{"compound": "(010) Ti2NiAs surface", "space_group": "P21/m", "system": "t_film = 5.4 Å", "method": "DFT-r2SCAN", "density of states within about 0.2 eV of the Fermi energy [states/eV per atom]": 1.215}
{"compound": "(100) CaMgPt2Al surface", "space_group": "I-4m2", "system": "t_film = 8.2 Å", "method": "r2SCAN+D3(BJ)", "remark": "doubtful", "density of states within about 0.2 eV of the Fermi energy [states/eV per atom]": 0.336}
{"compound": "(010) Sc6PtCu5 surface", "space_group": "Cmmm", "system": "t_film = 6.8 Å", "method": "rMS-RPBEl", "density of states within about 0.2 eV of the Fermi energy [states/eV per atom]": 0.877}
{"compound": "(11-20) Ni2AuSn2 surface", "space_group": "P3m1", "system": "t_film = 6.4 Å", "method": "DFT-r2SCAN", "remark": "doubtful", "density of states within about 0.2 eV of the Fermi energy [states/eV per atom]": 0.590}
{"compound": "Co2Pd2Ni", "space_group": "R3m", "system": "(11-20) surface, 5.2 Å film", "method": "DFT-r2SCAN", "density of states within about 0.2 eV of the Fermi energy [states/eV per atom]": 0.806, "spin polarization P close to the Fermi level [%]": -66.15, "maximum site-projected spin moment [Bohr magnetons]": 2.094}
{"compound": "(100) Ta5Cr surface", "space_group": "Cmmm", "system": "t_film = 9.2 Å", "method": "WC", "density of states within about 0.2 eV of the Fermi energy [states/eV per atom]": 1.197}
{"compound": "(100) Ni3CuAl2 surface", "space_group": "Cmmm", "system": "t_film = 5.2 Å", "method": "DFT (LDA)", "density of states within about 0.2 eV of the Fermi energy [states/eV per atom]": 0.723}
{"compound": "(001) Ti2Ge surface", "space_group": "I4/mmm", "system": "t_film = 21.4 Å", "method": "DFT-PBEsol", "density of states within about 0.2 eV of the Fermi energy [states/eV per atom]": 1.083}
{"compound": "(11-20) CrIr surface", "space_group": "P-6m2", "system": "t_film = 12.0 Å", "method": "TM", "density of states within about 0.2 eV of the Fermi energy [states/eV per atom]": 1.024}
{"compound": "(100) In2Te surface", "space_group": "C2/m", "system": "t_film = 12.9 Å", "method": "DFT-r2SCAN", "density of states within about 0.2 eV of the Fermi energy [states/eV per atom]": 0.304}
{"compound": "(11-20) K2AlF6 surface", "space_group": "P-3m1", "system": "t_film = 11.2 Å", "method": "r2SCAN+D3(BJ)-ATM", "remark": "doubtful: a missing or small moment may come from starting with too little spin, or none", "density of states within about 0.2 eV of the Fermi energy [states/eV per atom]": 1.342}
{"compound": "(0001) Pd3AuSb8 surface", "space_group": "R-3", "system": "t_film = 7.5 Å", "method": "DFT-PBEsol", "density of states within about 0.2 eV of the Fermi energy [states/eV per atom]": 0.593}
{"compound": "AgFeO2", "system": "slab cut parallel to the (001) plane, film thickness ~10 Å, plane indexed on the ordered lattice, Cu replacing the outermost Ag atoms", "method": "DFT-PBEsol", "density of states within about 0.2 eV of the Fermi energy [states/eV per atom]": 0.501, "spin polarization P close to the Fermi level [%]": -70.64, "maximum site-projected spin moment [Bohr magnetons]": 2.752}
{"compound": "Sc2RuIr", "space_group": "Fm-3m", "system": "(110) surface, 9.0 Å film", "method": "TM", "density of states within about 0.2 eV of the Fermi energy [states/eV per atom]": 0.835}
{"compound": "Ir2PdSi2", "space_group": "P4/mbm", "system": "(100) surface, 14.0 Å film", "method": "DFT-HSE06", "density of states within about 0.2 eV of the Fermi energy [states/eV per atom]": 0.320}
{"compound": "CaIrGaSn", "space_group": "Cmc21", "method": "DFT-PBEsol", "density of states within about 0.2 eV of the Fermi energy [states/eV per atom]": 0.470, "Hill shear modulus [GPa]": 39.18, "aggregate Young's modulus Y (VRH) [GPa]": 101.1, "Poisson's ratio (Hill)": 0.290, "longitudinal acoustic velocity (polycrystalline average) [km/s]": 3.912, "aggregate shear-wave velocity VS [km/s]": 2.126}